Relaxed structures from a DFT study of the reaction O-H* + Ge2H6 → O-GeH3* + GeH4 (first ligand exchange; GeH3 = germyl) on α-cristobalite SiO2(101) with 4.9 single silanols per nm²

They can include metastable forms, forms that only their symmetry keeps from distorting, and reference structures, such as a clean host or a free molecule. Many lattices were held, and may come from another functional. Learned potentials proposed many of the starting structures, and made any amorphous part.

A slab (1 Ge, 18 H, 64 O and 32 Si atoms), relaxed in r2SCAN+rVV10 with the first 40 atoms held:
115
Lattice="12.8567 0 0 -2.0524 12.6918 0 0 0 25" pbc="T T F"
H 7.08 2.814 6
H 3.353 5.987 6
H -0.375 9.16 6
H 8.755 12.333 6
H 1.73 0.184 6.474
H 10.859 3.357 6.474
H 7.132 6.53 6.474
H 3.405 9.703 6.474
O 5.86 1.102 7.332
O 2.133 4.275 7.332
O 11.262 7.448 7.332
O 7.535 10.621 7.332
Si 6.589 2.542 7.355
Si 2.862 5.715 7.355
Si -0.866 8.888 7.355
Si 8.264 12.061 7.355
Si 2.254 0.295 7.843
O 9.267 0.518 7.774
Si 11.383 3.467 7.843
O 5.539 3.691 7.774
Si 7.656 6.64 7.843
O 1.812 6.864 7.774
Si 3.929 9.813 7.843
O 10.941 10.037 7.774
O 0 2.816 7.898
O 9.129 5.989 7.898
O 5.402 9.162 7.898
O 1.675 12.335 7.898
Si 5.232 0.017 8.345
O 2.383 1.84 8.29
Si 1.505 3.19 8.345
O 11.512 5.013 8.29
Si 10.634 6.363 8.345
O 7.785 8.186 8.29
Si 6.907 9.536 8.345
O 4.058 11.358 8.29
O 7.806 2.577 8.414
O 4.078 5.75 8.414
O 0.351 8.923 8.414
O 9.481 12.096 8.414
Si 9.108 1.722 8.849
O 10.409 2.678 8.864
Si 5.378 4.891 8.851
O 6.679 5.849 8.865
Si 1.651 8.065 8.853
O 2.954 9.02 8.867
Si 10.781 11.238 8.854
O -0.773 12.194 8.866
O 5.257 0.651 9.828
O 1.529 3.837 9.821
O 10.659 7.016 9.819
O 6.9 10.167 9.833
O 8.931 1.15 10.349
O 5.189 4.291 10.34
O 1.446 7.488 10.349
O 10.585 10.669 10.355
O 0.067 2.176 11.231
O 9.154 5.384 11.215
O 1.727 11.687 11.236
Si 4.574 0.409 11.265
Si 0.85 3.595 11.258
Si 9.968 6.785 11.252
O 5.431 8.557 11.304
Si 6.234 9.964 11.289
O 3.556 1.624 11.582
O -0.171 4.802 11.584
O 8.966 8.006 11.58
O 5.251 11.202 11.621
Si 9.401 1.404 11.878
Si 5.655 4.524 11.874
Si 1.918 7.693 11.887
Si 11.055 10.884 11.891
O 7.129 3.92 12.142
O 3.382 7.068 12.127
O -0.333 10.267 12.139
O 10.859 0.777 12.163
O 9.535 2.976 12.222
O 5.772 6.097 12.206
O 2.041 9.26 12.261
O -1.678 12.451 12.264
O 5.712 0.425 12.414
Si 12.412 1.144 12.381
O 2.008 3.614 12.39
Si 8.67 4.333 12.358
O 11.12 6.78 12.388
Si 4.924 7.46 12.394
O 7.411 9.98 12.403
Si 1.216 10.642 12.372
Si 3.331 2.745 12.733
Si -0.412 5.917 12.736
Si 8.73 9.11 12.745
O 8.324 0.668 12.829
O 4.601 3.743 12.825
O 0.854 6.919 12.832
O 9.998 10.111 12.843
Si 5.026 12.323 12.777
O -0.199 1.839 13.837
O 8.907 5.02 13.82
O 1.446 11.328 13.836
O 5.107 8.039 13.896
O 2.98 2.014 14.148
H 9.818 4.982 14.148
O -0.768 5.181 14.147
H 0.715 1.804 14.16
H 6.015 8.134 14.214
O 8.396 8.37 14.157
H 2.332 11.223 14.207
O 4.808 11.653 14.224
H 3.356 1.137 14.294
H -0.4 4.301 14.293
H 8.73 7.473 14.28
H 7.396 11.558 14.968
Ge 6.001 11.335 15.535
H 5.752 9.899 15.963
H 5.658 12.329 16.638

A slab (1 Ge, 18 H, 64 O and 32 Si atoms), relaxed in r2SCAN+rVV10 with the first 40 atoms held:
115
Lattice="12.8567 0 0 -2.0524 12.6918 0 0 0 25" pbc="T T F"
H 7.08 2.814 6
H 3.353 5.987 6
H -0.375 9.16 6
H 8.755 12.333 6
H 1.73 0.184 6.474
H 10.859 3.357 6.474
H 7.132 6.53 6.474
H 3.405 9.703 6.474
O 5.86 1.102 7.332
O 2.133 4.275 7.332
O 11.262 7.448 7.332
O 7.535 10.621 7.332
Si 6.589 2.542 7.355
Si 2.862 5.715 7.355
Si -0.866 8.888 7.355
Si 8.264 12.061 7.355
Si 2.254 0.294 7.843
O 9.266 0.518 7.774
Si 11.383 3.467 7.843
O 5.539 3.691 7.774
Si 7.656 6.64 7.843
O 1.812 6.864 7.774
Si 3.929 9.813 7.843
O 10.942 10.037 7.774
O 0 2.816 7.898
O 9.129 5.989 7.898
O 5.402 9.162 7.898
O 1.675 12.335 7.898
Si 5.232 0.017 8.345
O 2.383 1.84 8.29
Si 1.505 3.19 8.345
O 11.512 5.013 8.29
Si 10.634 6.363 8.345
O 7.785 8.186 8.29
Si 6.907 9.536 8.345
O 4.058 11.358 8.29
O 7.806 2.577 8.414
O 4.078 5.75 8.414
O 0.351 8.923 8.414
O 9.48 12.096 8.414
Si 9.107 1.719 8.854
O 10.409 2.676 8.865
Si 5.379 4.893 8.854
O 6.681 5.849 8.866
Si 1.651 8.066 8.855
O 2.955 9.02 8.867
Si 10.776 11.238 8.851
O -0.773 12.189 8.868
O 5.258 0.632 9.838
O 1.53 3.828 9.826
O 10.664 7.009 9.821
O 6.928 10.181 9.822
O 10.533 10.663 10.34
O 8.926 1.151 10.354
O 5.188 4.331 10.358
O 1.457 7.503 10.359
O 0.088 2.143 11.237
O 9.193 5.338 11.213
O 5.453 8.523 11.225
Si 4.594 0.4 11.289
Si 0.858 3.57 11.265
Si 9.979 6.755 11.253
Si 6.248 9.937 11.259
O 1.718 11.696 11.273
O 3.596 1.634 11.602
O -0.169 4.773 11.597
O 8.955 7.957 11.582
O 5.237 11.147 11.595
Si 9.392 1.368 11.892
Si 5.657 4.548 11.895
Si 1.914 7.707 11.901
Si 11.033 10.845 11.868
O -0.356 10.204 12.035
O 7.129 3.941 12.148
O 10.864 0.759 12.151
O 3.391 7.109 12.152
O 9.508 2.936 12.268
O 5.769 6.115 12.276
O 2.012 9.266 12.312
O -1.685 12.406 12.268
O 5.745 0.406 12.426
Si 12.418 1.109 12.38
O 2.014 3.599 12.398
Si 8.679 4.315 12.37
O 11.134 6.766 12.387
Si 4.938 7.495 12.376
O 7.407 9.942 12.388
Si 1.162 10.644 12.377
Si 3.348 2.751 12.748
Si -0.404 5.898 12.741
Si 8.721 9.068 12.74
O 8.33 0.595 12.83
O 4.604 3.765 12.842
O 0.866 6.897 12.836
O 9.996 10.061 12.836
Si 5.034 12.252 12.77
O -0.191 1.797 13.839
O 8.917 5.028 13.819
O 5.165 8.206 13.829
O 1.311 11.341 13.824
O 8.37 8.325 14.147
H 0.723 1.762 14.16
O 3.006 2.024 14.167
H 9.824 4.98 14.157
O -0.759 5.176 14.158
H 6.075 8.182 14.162
H 4.948 10.562 14.222
O 4.841 11.521 14.203
H 3.454 1.189 14.343
H -0.386 4.301 14.317
H 8.693 7.422 14.261
H 2.775 9.574 15.241
Ge 1.7 10.634 15.431
H 0.399 10.044 15.966
H 2.168 11.828 16.249

A slab (1 Ge, 18 H, 64 O and 32 Si atoms), relaxed in r2SCAN+rVV10 with the first 40 atoms held:
115
Lattice="12.8567 0 0 -2.0524 12.6918 0 0 0 25" pbc="T T F"
H 7.08 2.814 6
H 3.353 5.987 6
H -0.375 9.16 6
H 8.755 12.333 6
H 1.73 0.184 6.474
H 10.859 3.357 6.474
H 7.132 6.53 6.474
H 3.405 9.703 6.474
O 5.86 1.102 7.332
O 2.133 4.275 7.332
O 11.262 7.448 7.332
O 7.535 10.621 7.332
Si 6.589 2.542 7.355
Si 2.862 5.715 7.355
Si -0.866 8.888 7.355
Si 8.264 12.061 7.355
Si 2.254 0.294 7.843
O 9.266 0.518 7.774
Si 11.383 3.467 7.843
O 5.539 3.691 7.774
Si 7.656 6.64 7.843
O 1.812 6.864 7.774
Si 3.929 9.813 7.843
O 10.942 10.037 7.774
O 0 2.816 7.898
O 9.129 5.989 7.898
O 5.402 9.162 7.898
O 1.675 12.335 7.898
Si 5.232 0.017 8.345
O 2.383 1.84 8.29
Si 1.505 3.19 8.345
O 11.512 5.013 8.29
Si 10.634 6.363 8.345
O 7.785 8.186 8.29
Si 6.907 9.536 8.345
O 4.058 11.358 8.29
O 7.806 2.577 8.414
O 4.078 5.75 8.414
O 0.351 8.923 8.414
O 9.48 12.096 8.414
Si 1.646 8.065 8.85
Si 9.107 1.721 8.852
O 10.409 2.676 8.865
Si 5.377 4.892 8.854
O 6.68 5.848 8.867
O 2.955 9.014 8.869
Si 10.783 11.239 8.853
O -0.773 12.196 8.865
O 5.268 0.652 9.827
O 1.544 3.84 9.818
O 10.661 7.011 9.82
O 6.909 10.14 9.846
O 1.394 7.487 10.336
O 8.926 1.156 10.355
O 5.181 4.316 10.352
O 10.604 10.674 10.355
O 0.089 2.154 11.202
O 9.183 5.358 11.217
O 1.795 11.633 11.225
Si 4.606 0.374 11.267
Si 0.869 3.573 11.252
Si 9.988 6.766 11.26
O 5.454 8.527 11.335
Si 6.278 9.925 11.319
O 3.563 1.564 11.599
O -0.161 4.766 11.591
O 8.985 7.979 11.606
O 5.291 11.161 11.654
Si 9.412 1.388 11.884
Si 5.653 4.504 11.89
Si 1.908 7.651 11.86
Si 11.089 10.887 11.887
O 3.373 6.991 11.998
O 10.879 0.766 12.136
O 7.135 3.91 12.123
O -0.297 10.267 12.127
O 9.535 2.957 12.252
O 5.744 6.062 12.309
O 2.06 9.207 12.273
O -1.644 12.453 12.268
O 5.752 0.405 12.405
Si 12.429 1.137 12.361
O 2.028 3.578 12.382
Si 8.675 4.319 12.359
O 11.15 6.755 12.385
Si 4.883 7.43 12.375
O 7.455 9.925 12.426
Si 1.258 10.606 12.368
Si 3.339 2.696 12.737
Si -0.398 5.88 12.745
O 8.358 0.631 12.845
O 4.616 3.686 12.83
O 0.88 6.871 12.839
Si 8.795 9.085 12.783
O 10.034 10.125 12.838
Si 5.054 12.293 12.793
O -0.197 1.856 13.811
O 8.869 5.02 13.82
O 5 8.115 13.843
O 1.494 11.3 13.827
H 0.711 1.811 14.148
O 2.98 1.978 14.157
H -0.453 4.223 14.248
H 9.777 5.034 14.158
O -0.746 5.139 14.154
H 8.559 7.411 14.237
O 8.66 8.37 14.228
H 2.396 11.239 14.172
O 4.8 11.64 14.242
H 3.329 1.089 14.295
H 4.872 7.563 14.617
H 7.374 11.243 14.948
Ge 5.977 11.233 15.546
H 5.547 9.872 16.064
H 5.791 12.323 16.596
